Calculated properties

| compound | space group | functional | shear modulus (VRH average) [GPa] | E_VRH [GPa] | stiffness matrix element C11 [GPa] | stiffness matrix element C12 [GPa] | stiffness matrix element C44 [GPa] | Poisson's ratio (Hill) |
|---|---|---|---|---|---|---|---|---|
| cubic AgBaBiSr | F-43m | DFT (PBEsol) | 18.80 | 47.49 | 60.14 | 20.02 | 18.01 | 0.263 |